Simulation summary

We ran r2SCAN shifted to the HSE06 gap on Sr2SmCu2NbO8 in I4/mcm and found that its ordinary-ray index of refraction at a wavelength of 589 nm is 2.49 and its c-axis refractive index at 589 nm is 2.12.

We ran r2SCAN+rVV10 on Rb2 S4 W1 in Pnma, orthorhombic and found that its slope of Eg versus pressure is -59.5 meV/GPa, its computed ∂Eg/∂(ln V) is 1.12 eV, its computed direct-gap volume deformation potential aV is 1.12 eV and its bulk modulus B is 18.8 GPa.

We ran r2SCAN+rVV10 on C14H11KO4 in C2/c, monoclinic and found that its CBM effective mass is 5.00 m_e.

When Ba6 Br2 P2 S1 in C2/m, monoclinic is calculated with r2SCAN+rVV10, the mean Bader charge on barium atoms is 1.26 e, the mean Bader charge on phosphorus atoms is -1.93 e, the mean Bader charge on sulfur atoms is -1.51 e and the mean Bader charge on bromine atoms is -0.91 e.

When Cu1 Hf2 Rh1 in P4/mmm, tetragonal is calculated with r2SCAN, the zz component of the Hf electric-field-gradient tensor in its principal axis system is 8.46 ×10²¹ V/m², the asymmetry parameter of the electric field gradient at Hf is 0.80, the magnitude of CQ(Hf) is 689 MHz, the highest zero-field quadrupole resonance frequency of the Hf nuclei is 138 MHz, the zz component of the Rh electric-field-gradient tensor in its principal axis system is 3.97 ×10²¹ V/m² and the asymmetry parameter of the electric field gradient at Rh is 0.00.

We ran r2SCAN+rVV10 on Na3 Pa1 Sr2 Te6 in C2/m, monoclinic and found that its ⟨V_Bader⟩(Na) is 10.4 Å^3, its ⟨V_Bader⟩(Sr) is 20.2 Å^3, its ⟨V_Bader⟩(Pa) is 22.3 Å^3 and its ⟨V_Bader⟩(Te) is 51.6 Å^3.

We ran r2SCAN on Ag2 In1 Sb1 Se4 in I-4m2, tetragonal and found that its theoretical density is 6.90 g/cc.

We ran r2SCAN+rVV10 on C24H28N2 in P-1, triclinic and found that its E_hull is 133 meV/atom, its cohesive energy (E_coh) is 4.87 eV/atom and its theoretical density is 1.27 g/cc.

When Ga8 La1 Mn4 in I4/mmm, tetragonal is calculated with r2SCAN, the formation energy per atom is -0.30 eV/atom.

We ran r2SCAN + SOC on Cs5 F6 Tl1 in C2/m, monoclinic and found that its spin splitting of the valence band is 0.00 meV, its spin-splitting parameter α of the valence band is 0.00 eV Å, its conduction-band spin splitting Δc is 0.00 meV and its conduction-band spin-splitting coefficient α is 0.00 eV Å.

We ran r2SCAN on Al4 Ta11 in P2/m, monoclinic and found that its mean Bader charge on tantalum atoms is 0.03 e and its mean Bader charge on aluminum atoms is -0.07 e.

When Al2 Sn1 Ti5 in I4/mmm, tetragonal is calculated with r2SCAN, the real part ε1 of the complex permittivity for 633 nm light is -1.4 and the imaginary relative permittivity (2nk) at 633 nm is 17.